Simulation summary

[optB88-vdW] Ni₂CuIn (I4/mmm) (remark: without LO-TO splitting): highest-frequency Γ mode without LO–TO splitting = 236 cm^-1